Calculated properties

[r²SCAN+SOC] AlRbS2 (Ama2), (110) face, 5.2 Å film (remark: doubtful: it includes the strain energy of another functional's geometry): surface energy per unit area = 0.52 J m⁻²
[r²SCAN+rVV10] Ti5C4O (Immm), (001) face, 22.8 Å film: surface energy per unit area = 3.88 J m⁻²
[r²SCAN+SOC] BiRh6Mg5 (Cmmm), (010) face, 13.2 Å film (remark: doubtful: it includes the strain energy of another functional's geometry): surface energy per unit area = 1.79 J m⁻²
[SOGGA] AlV3 (P4/mmm), (110) face, 6.5 Å film (remark: doubtful: it includes the strain energy of another functional's geometry): surface energy per unit area = 2.68 J m⁻²
[DFT-HSE06] CuGaOS (P21/c), (001) surface, 14.7 Å film: surface energy per unit area = 0.60 J m⁻²
[r²SCAN+SOC] Pd2SrSb2 (P4/nmm), (100) face, 11.6 Å film (remark: doubtful: it includes the strain energy of another functional's geometry): surface energy per unit area = 0.71 J m⁻²
[DFT-HSE06] NiRu2Hf3 (P4/mmm), (110) face, 4.5 Å film (remark: doubtful: it includes the strain energy of another functional's geometry): surface energy per unit area = 2.01 J m⁻²
[DFT-r2SCAN] HfTi2V2N5 (I4/mmm), (110) surface, 8.5 Å film: surface energy per unit area = 1.30 J m⁻²
[r²SCAN+SOC] Pt2TaSi3 (Pmc21), (110) face, 10.0 Å film (remark: doubtful: it includes the strain energy of another functional's geometry): surface energy per unit area = 1.92 J m⁻²
[DFT (LDA)] Bi2Se2Te (Immm), (100) surface, 8.5 Å film (remark: doubtful: it includes the strain energy of another functional's geometry): surface energy per unit area = 0.34 J m⁻²
[DFT-HSE06] GaCu2Y2 (Immm), (100) face, 4.1 Å film (remark: doubtful: it includes the strain energy of another functional's geometry): surface energy per unit area = 1.29 J m⁻²
[DFT-PBEsol] HgMg2Se3 (Cc), (010) face, 6.4 Å film: surface energy per unit area = 0.38 J m⁻²
[DFT-r2SCAN] PtCo3 (I4/mmm), (100) face, 7.2 Å film (remark: doubtful: it includes the strain energy of another functional's geometry): surface energy per unit area = 2.23 J m⁻²
[DFT (LDA)] AlIn2As3 (Imm2), (010) face, 12.6 Å film (remark: doubtful: it includes the strain energy of another functional's geometry): surface energy per unit area = 0.66 J m⁻²
[PET-MAD-S 1.6 (machine-learned potential)] PtPdGe (I-4m2), (100) face, 7.9 Å film: surface energy per unit area = 1.35 J m⁻²
[DFT-r2SCAN] ordered PbS0.5Te0.5 (R3m), (11-20) face, 10.6 Å film: surface energy per unit area = 0.28 J m⁻²
[DFT-PBEsol] AuCu2Zn (Pmm2), (110) surface, 8.7 Å film: surface energy per unit area = 1.21 J m⁻²
[SevenNet-l3i5 (machine-learned potential)] InAgGeO4 (I-4), (100) face, 5.4 Å film: surface energy per unit area = 0.65 J m⁻²
[HISS] CoFe4Si (P4/mmm), (101) face, 10.6 Å film (remark: doubtful: it includes the strain energy of another functional's geometry): surface energy per unit area = 1.86 J m⁻²
[DFT (LDA)] BeCdHgS3 (P3m1), (11-20) surface, 5.8 Å film (remark: doubtful: it includes the strain energy of another functional's geometry): surface energy per unit area = 0.38 J m⁻²
[WC] FeMnBaAs2 (I-4m2), (100) face, 7.9 Å film (remark: doubtful: it includes the strain energy of another functional's geometry): surface energy per unit area = 0.97 J m⁻²
[DFT-HSE06] Pt3V (P21/m), (100) face, 9.4 Å film (remark: doubtful: it includes the strain energy of another functional's geometry): surface energy per unit area = 2.02 J m⁻²
[DFT-PBEsol] MgPb2S2Se (P3m1), (11-20) surface, 8.1 Å film: surface energy per unit area = 0.39 J m⁻²
[GAM] Ag2Cu3 (P4/nmm), (101) surface, 11.3 Å film (remark: doubtful: it includes the strain energy of another functional's geometry): surface energy per unit area = 1.05 J m⁻²